(CH3)3CN adlayer on Si-terminated TaSi2(10-12), A = 2.04 nm² by optB88-vdW//rev-vdW-DF2 (remark: not checked against measurements) => Ē_f per adsorbate (θ = 0.5 nm⁻², zero of energy: CH4(g), NH3(g), H2(g)) 1.43 eV, Ē_f per adsorbate (θ = 1.0 nm⁻², zero of energy: CH4(g), NH3(g), H2(g)) 1.45 eV, Ē_f per adsorbate (θ = 1.5 nm⁻², zero of energy: CH4(g), NH3(g), H2(g)) 1.48 eV, Ē_f per adsorbate (θ = 2.0 nm⁻², zero of energy: CH4(g), NH3(g), H2(g)) 1.48 eV, Ē_f per adsorbate (θ = 2.5 nm⁻², zero of energy: CH4(g), NH3(g), H2(g)) 1.57 eV, Ē_f per adsorbate (θ = 2.9 nm⁻², zero of energy: CH4(g), NH3(g), H2(g)) 1.67 eV
molybdenum (321) substrate carrying an adsorbed layer of atomic chlorine, A = 1.11 nm² by optB88-vdW//rev-vdW-DF2 => E_f per adsorbate at 0.9 nm⁻² (average, referenced to Cl2(g)) -3.31 eV, E_f per adsorbate at 3.6 nm⁻² (average, referenced to Cl2(g)) -3.24 eV, E_f per adsorbate at 5.4 nm⁻² (average, referenced to Cl2(g)) -3.12 eV, E_f per adsorbate at 7.2 nm⁻² (average, referenced to Cl2(g)) -2.98 eV, E_f per adsorbate at 9.0 nm⁻² (average, referenced to Cl2(g)) -2.80 eV, E_f per adsorbate at 10.8 nm⁻² (average, referenced to Cl2(g)) -2.65 eV
adsorbed layer of P atoms on Al-terminated RuAl(100), A = 1.07 nm² by RPBE//rev-vdW-DF2 (remark: not checked against measurements) => average formation energy per adsorbate at a coverage of 0.9 nm⁻², relative to gas-phase PH3 and H2 -1.11 eV, average formation energy per adsorbate at a coverage of 3.7 nm⁻², relative to gas-phase PH3 and H2 -0.90 eV, average formation energy per adsorbate at a coverage of 5.6 nm⁻², relative to gas-phase PH3 and H2 -0.59 eV, average formation energy per adsorbate at a coverage of 9.3 nm⁻², relative to gas-phase PH3 and H2 -0.28 eV, average formation energy per adsorbate at a coverage of 11.2 nm⁻², relative to gas-phase PH3 and H2 -0.19 eV, average formation energy per adsorbate at a coverage of 13.0 nm⁻², relative to gas-phase PH3 and H2 -0.15 eV
CN/δ-Ni2Si(100), Ni-terminated surface (lattice constants c > a > b), A = 1.05 nm² by r2SCAN+rVV10//rev-vdW-DF2 (remark: not checked against measurements; the surface itself rearranges; at best metastable in rev-vdW-DF2; may be far too high, as forms that rebuild the surface were set aside) => Ē_f per adsorbate (θ = 11.5 nm⁻², zero of energy: CH4(g), NH3(g), H2(g)) 3.45 eV
acac adlayer/Al3Sc(111) (Al/Sc termination), 1.16 nm² cell, acac: acetylacetonate by optB88-vdW//rev-vdW-DF2 (remark: not checked against measurements; the surface itself rearranges; at best metastable in rev-vdW-DF2; a forced packing, past saturation) => Ē_f per adsorbate (θ = 4.3 nm⁻², zero of energy: CH4(g), H2O(g), H2(g)) 3.58 eV
NH2 adlayer on Al-terminated Al3Ta(110), A = 1.4 nm² by rev-vdW-DF2 (remark: not checked against measurements; the surface itself rearranges) => average formation energy per adsorbate at a coverage of 8.6 nm⁻², relative to gas-phase NH3 and H2 -0.84 eV, average formation energy per adsorbate at a coverage of 11.5 nm⁻², relative to gas-phase NH3 and H2 -0.74 eV, average formation energy per adsorbate at a coverage of 12.9 nm⁻², relative to gas-phase NH3 and H2 -0.67 eV
adsorbed layer of oxygen atoms on the Si termination of TiSi(210) (lattice constants a > c > b), A = 0.97 nm² by rev-vdW-DF2 (remark: not checked against measurements; the surface itself rearranges) => E_f per adsorbate at 10.3 nm⁻² (average, referenced to O2(g)) -3.87 eV, E_f per adsorbate at 12.3 nm⁻² (average, referenced to O2(g)) -3.80 eV, E_f per adsorbate at 14.4 nm⁻² (average, referenced to O2(g)) -3.79 eV
N-covered C54-TiSi2(111) surface with Si termination (atomic N adlayer), A = 1.36 nm² by rev-vdW-DF2 (remark: not checked against measurements; the surface itself rearranges) => E_f per adsorbate at 17.6 nm⁻² (average, referenced to N2(g)) -1.21 eV, E_f per adsorbate at 20.6 nm⁻² (average, referenced to N2(g)) -1.22 eV
adlayer of atomic Si on Si-terminated hexagonal MoSi2(10-11), A = 1.07 nm² by RPBE//rev-vdW-DF2 (remark: not checked against measurements; at best metastable in rev-vdW-DF2) => average formation energy per adsorbate at a coverage of 16.9 nm⁻², relative to gas-phase SiH4 and H2 0.19 eV
OH-covered Si-terminated HfSi(210) surface (cell axes b < c < a), A = 1.07 nm² by optB88-vdW//rev-vdW-DF2 (remark: not checked against measurements; lies above a mixture of thinner and denser layers in rev-vdW-DF2) => average formation energy per adsorbate at a coverage of 5.6 nm⁻², relative to gas-phase H2O and H2 -1.23 eV, average formation energy per adsorbate at a coverage of 11.2 nm⁻², relative to gas-phase H2O and H2 -1.03 eV
iridium (111) substrate carrying an adsorbed layer of atomic fluorine, A = 1.03 nm² by rev-vdW-DF2 (remark: at best metastable in rev-vdW-DF2; a forced packing, past saturation) => E_f per adsorbate at 21.3 nm⁻² (average, referenced to F2(g)) -1.40 eV
an adlayer of SiH on Si-terminated Mo5Si3(110), 1.01 nm² cell by optB88-vdW//rev-vdW-DF2 (remark: not checked against measurements) => average formation energy per adsorbate at a coverage of 12.9 nm⁻², relative to gas-phase SiH4 and H2 -0.06 eV